When Sc2CBr2 [P-3m1, no. 164] is calculated with HSE06+D3, the total magnetic moment per atom is 0.00 μB per atom.

We ran Boltzmann equation in PET-MAD, on a structure that the potential relaxed and DFT didn't on olivine magnesium orthogermanate (temperature: 300) and found that its off-diagonal share of the lattice thermal conductivity at 300 K in an MLIP-based BTE calculation is 6 %, its proportion of heat-carrying phonon scattering due to 4-phonon interactions at 300 K (Peierls-Boltzmann equation, machine-learning force field) is 3 % and its MLIP-BTE mean free path Λ50 at 50% thermal conductivity accumulation at 300 K is 34.6 nm.

When HfSb2O6 [P3, no. 143] is calculated with r2SCAN+rVV10, the volume is 13.4 Å³ per atom.

When NbOBr2 [P-1] (gap: HSE06, wavelength: 589, thickness: 500) is calculated with r2SCAN meta-GGA, the theoretical EP at the smallest direct gap is 0.05 eV.

We ran r2SCAN meta-GGA on sulvanite Cu3VS4 [P-43m] and found that its enthalpy of formation is -0.72 eV/atom.

We ran HSE06 hybrid DFT on LiZr2N3 (lithium zirconium nitride) [C2/m, no. 12] and found that its theoretical min. direct gap is 1.73 eV.

When V14OsSb [C2/m] is calculated with r2SCAN meta-GGA (remark: the magnetic order is undecided), the max. atomic moment is 0.40 μB, the magnetisation μ0M is 0.10 T and the absolute spin polarisation at the Fermi level is 6 %.

When Li2SnGeS4 [I-42m] is calculated with HSE06 hybrid DFT, the theoretical min. direct gap is 2.46 eV.

When Ba3Pd2Bi2S [R-3m] is calculated with r2SCAN meta-GGA, the total magnetic moment per atom is 0.00 μB per atom.

When YZn3N3 (yttrium zinc nitride) [P6_3/mmc, no. 194] is calculated with r2SCAN meta-GGA, the enthalpy of formation is -0.62 eV/atom.

We ran DD-RSH-CAM with spin-orbit coupling on Cs2NaAsI6 [Fm-3m, no. 225] and found that its theoretical DD-RSH-CAM direct–fundamental gap difference Eg,dir − Eg is 0.26 eV.

We ran r2SCAN meta-GGA on LaAl2Si2 [P-3m1] and found that its electrical resistivity at 300 K is 20.5 micro-ohm cm.